We ran r2SCAN on an O atom (bonded to 4 Zn; 3.37 Å from the defect) at an O vacancy (charge 0; the missing O was bonded to 4 Zn; nearest metals Zn at 1.7 Å, Zn at 1.7 Å, Zn at 1.8 Å, Zn at 2.4 Å and Zn at 3.2 Å) in amorphous indium-zinc oxide (1:5 In:Zn) (remark: not checked against measurements; a learned potential made the glass; with the core hole its sign may differ) and found that its initial-state O 1s binding-energy shift (relative to its element's mean in the defect-free film) is 0.35 eV and its initial-state O 1s binding-energy shift (relative to the same atom without the defect) is 0.08 eV.
When B on Al's site next to Si on Al's site in wurtzite AlN (P63mc) (charge -1, C1 symmetry) is calculated with HSE06 at r2SCAN's lattice, the bond length Si-N (the shortest at the defect) is 1.685 Å and the mean distance from B to 3 N neighbours (for the defect's B) is 1.662 Å.